Calculated properties

amorphous In-Ga-Zn oxide (In:Ga:Zn = 3:1:2), O atom (neighbours Ga at 1.81 Å (which has 4 O), Zn at 1.90 Å (5 O), In at 2.23 Å (6 O); 3.4 Å from the defect) at an O vacancy (charge 0; the missing O was bonded to 2 In and 1 Ga; nearest metals In at 1.7 Å, In at 2.3 Å, Ga at 2.4 Å, Ga at 3.1 Å and Zn at 3.5 Å) by r2SCAN with half a core hole (remark: such values missed their lab check; a learned potential made the glass; it may ionize in a larger cell) → change in oxygen K-edge X-ray absorption onset energy from that of the same atom without the defect -0.36 eV, defect-induced shift of the same atom's O K-edge absorption centroid 0.16 eV
p(2×2) asymmetric-dimer structure of clean Si(100), reaction Ge2H6 → GeH3* + GeH3*, surface cell area 1.18 nm² by HSE06-D3(BJ)//r2SCAN+rVV10 (remark: not checked against measurements; other bonds change too) → reaction energy from the separated reactants to the adsorbed products, with the surface annealed -2.76 eV
isolated neutral Cl–Ge atom pair, positive sign corresponds to δ+ on Ge, lowest electronic state obtained by scalar-relativistic r2SCAN → μ at 0.2 Å separation -0.12 D, μ at 0.25 Å separation -1.08 D, μ at 0.3 Å separation -2.46 D, μ at 0.35 Å separation -4.62 D, μ at 0.4 Å separation -4.00 D, μ at 0.45 Å separation -4.80 D
scandium nickel phosphide (ScNiP) (Pnma), crystal structure from r2SCAN, cell edges b, a, c in order of increasing length by r2SCAN (remark: its Fermi surface is small, so slight doping could change this greatly) → a-axis ρ₀λ figure of merit in the constant-mean-free-path approximation 451 ×10⁻¹⁶ Ω m², ρ₀λ product along b (constant mean free path approximation) 169 ×10⁻¹⁶ Ω m², ρ₀λ product along c (constant mean free path approximation) 359 ×10⁻¹⁶ Ω m², ρ·λ (constant-MFP model, with ρ taken as 3/Tr σ) 274 ×10⁻¹⁶ Ω m²
clean (010) surface of orthorhombic NiSi (Pnma, b < a and b < c), aniline adsorbed, cell footprint 1.13 nm², gas pressure set to 10 Pa by transition-state theory on optB88-vdW//r2SCAN+rVV10 (remark: not checked against measurements; the slab has a lower form) → log10 of the equilibrium fractional coverage by the intact molecule at 250 °C, ignoring reactions 0.0
adsorbed CH3CH(C)NCHCNC on Ni(111) by optB88-vdW//rev-vdW-DF2 (remark: the same calculation in rev-vdW-DF2 missed its lab check) → formation energy (gas-phase references: CH4, NH3, H2) 8.12 eV
H-covered Si(001)-2×1, with its top layer of Ge, reaction H* + H* → H2(g) (recombinative desorption) with one atom from each of two neighbouring top atoms that aren't dimerised (GeH-H and GeH-H), 2.36 nm² supercell by rev-vdW-DF2//r2SCAN+rVV10 (remark: r2SCAN+rVV10 missed its lab check on barriers; a lower path may exist) → energy barrier 1.93 eV, reverse barrier from the adsorbed products 2.09 eV
gaseous RhOI2⁺, triplet, rearranged, cation of: diiodooxorhodium by ωB97M-V//ωB97X-D3(BJ) (remark: the singlet is spin-contaminated, so the true gap is probably about twice this) → singlet–triplet electronic energy gap (E_S − E_T) 0.35 eV
adsorbed MoO(OH)I2 on Mo(321) by RPBE//rev-vdW-DF2 (remark: the same calculation in rev-vdW-DF2 missed its lab check; a bond is so stretched that an adsorbate may be little more than its pieces; some starts fell apart, so it may be short-lived) → energy of formation from Mo(s), HI(g), H2O(g) and H2(g) -5.76 eV
bare Al(111), Zr atom (bonded to 4 Cl, and to 4 Al of the surface) of intact adsorbed ZrCl4, coverage 0.91 per nm² by RPBE ΔSCF on r2SCAN+rVV10 geometries (remark: its lab check passed, but had no case like this; its calibration, in a metal, may not carry over; less sure for a transition metal in a compound) → Zr 3d5/2 binding energy (referenced to the Fermi level, calibrated to one measured line) 180.23 eV
monoclinic zirconium oxide (P21/c), Pd(i) by r2SCAN with HSE06 band edges (remark: a lower state may be missing; less sure for a partly filled d or f shell; the host's gap may be too narrow) → E(0/2+) - E_VBM 3.01 eV, E_CBM - E(0/2+) 2.20 eV
gaseous MnCl, name: manganese monochloride by binary-encounter-Bethe (BEB) theory on Hartree-Fock orbitals with an ωB97M-V threshold (remark: not checked against measurements; Hartree-Fock's electronic state may differ from DFT's) → electron-impact ionisation rate coefficient for Maxwellian electrons at kT = 2 eV 4.9e-16 m³/s, electron-impact ionisation rate coefficient for Maxwellian electrons at kT = 3 eV 2.9e-15 m³/s, electron-impact ionisation rate coefficient for Maxwellian electrons at kT = 5 eV 1.5e-14 m³/s, electron-impact ionisation rate coefficient for Maxwellian electrons at kT = 10 eV 6.2e-14 m³/s
dissociative electron ionisation of an isolated CHF3 molecule giving neutral CF3, H⁺ and 2 outgoing electrons by PBE0-D3(BJ)//ωB97X-D3(BJ) → E_th (thermochemical, 0 K) 17.96 eV
Mo–O bond cleavage in MoO2(OH)-OMoO2OH (MoO3 cluster model) by acetic acid in aqueous solution, pathway with the entering group first bound to the metal, at 1 M etchant with 3 more explicit waters by PBE0-D3(BJ)/SMD//B3LYP-D4 (remark: this method missed its lab check; includes the metal's uptake of water; the metal may hold too few waters; forms with a further bridge, which can be much lower, were left out) → free energy of the product complex with respect to the isolated reactants at 25 °C 33.1 kJ/mol
low-density a-InGaZnO4 (ρ = 4.75 g/cm³), O atom (bonded to 2 Ga and 1 Zn; 3.70 Å from the defect) at interstitial H (charge -1; as a hydroxyl; nearest metals Ga at 2.4 Å, Zn at 2.6 Å, In at 2.6 Å, Ga at 3.0 Å and Ga at 3.1 Å) by r2SCAN (remark: such values missed their lab check; a learned potential made the glass; metals trap two of the electrons, and in HSE06 such forms are almost never as stable as charge +1; includes a lasting rearrangement of the glass) → ¹⁷O quadrupole coupling constant (C_Q) -5.31 MHz, η (EFG) 0.68
bare Ge(100), with buckled dimers (p(2×2)), surface Ge atom (bonded to 3 Ge; level with the surface's top heavy atom; one of 4 alike) by r2SCAN+rVV10 → germanium–germanium bond length 2.53 Å
hafnium zirconate (HfZrO4) (Pc), Al(Zr), polar orthorhombic phase, Hf and Zr in alternate (001) planes, charge 0, spin 1/2, about C1 symmetry, nucleus: O with 1 Al at 1.97 Å, 1 Hf at 2.35 Å and 1 Zr at 2.47 Å, with the most spin by r2SCAN on HSE06 geometries (remark: a lower, rearranged state exists) → quadrupolar coupling constant χ of oxygen-17 -11.9 MHz, Voronoi spin population of the atom 0.751 electrons
lone Sn adatom on a suspended h-BN sheet, one layer thick, with a tetravacancy of one N and its three neighbours, its 6 edge atoms replaced by O by HSE06+rVV10 on r2SCAN+rVV10 geometries (remark: not checked against measurements; assumes that the spin changes freely) → through-sheet diffusion barrier from where the atom lands 1.24 eV
gas-phase protolysis Mo(CH2CHCH2)Cp(CO)2 + N2H4 → Mo(NH2NH)Cp(CO)2 + CH3CHCH2 by transition-state theory with Eckart tunneling on r2SCAN-D4//ωB97X-D3(BJ) (remark: the same calculation in ωB97M-V missed its lab check on rates) → log10 rate constant (cm3 molecule-1 s-1, 100 °C, high-P limit) -25.7, log10 rate constant (cm3 molecule-1 s-1, 200 °C, high-P limit) -23.4, log10 rate constant (cm3 molecule-1 s-1, 300 °C, high-P limit) -21.8, log10 rate constant (cm3 molecule-1 s-1, 400 °C, high-P limit) -20.6
dissociative electron ionisation of an isolated CHFBr2 molecule giving neutral CHFBr, Br⁺ and 2 outgoing electrons by r2SCAN-D4//ωB97X-D3(BJ) → E_th (thermochemical, 0 K) 14.47 eV
gas-phase reaction SiMe(OMe)3 + HF → SiF(OMe)3 + CH4 by transition-state theory on ωB97M(2)//PBE0-D3(BJ) (remark: not checked against measurements; the barrier from the reactants' complex may be much higher) → log10 of the pseudo-first-order rate coefficient (s⁻¹) at 200 °C under 100 Pa of the co-reactant -13.8, log10 of the pseudo-first-order rate coefficient (s⁻¹) at 300 °C under 100 Pa of the co-reactant -11.0, log10 of the pseudo-first-order rate coefficient (s⁻¹) at 400 °C under 100 Pa of the co-reactant -9.0
vanadium gallium nitride (V3Ga2N) (P4132), r2SCAN-optimized geometry by PBEsol (remark: a lower, magnetic state may exist) → mean Fermi velocity v_F 1.48 ×10⁵ m/s
monoclinic hafnium dioxide, Sc(Hf), q = -1 by HSE06 → separation between the scandium atom and each of its 2 nearest oxygen atoms 2.06 Å, Sc–O bond-stretching stiffness for each of the 2 O atoms closest to Sc 4.1 eV/Å², separation between scandium and its 3rd closest neighbouring oxygen atom 2.14 Å, Sc–O stretching force constant for the 3rd nearest O atom 2.2 eV/Å², 4th shortest Sc–O interatomic distance 2.17 Å, Sc–O stretching force constant for the 4th nearest O atom 1.5 eV/Å²
the reaction MoO(OH)Cl2* → MoOCl2* + OH* on Si-terminated Mo5Si3(110) by r2SCAN+rVV10//rev-vdW-DF2 (remark: this method puts whole depositions too far uphill; a bond is so stretched that an adsorbate may be little more than its pieces) → reaction energy for separately adsorbed reactants and products -0.14 eV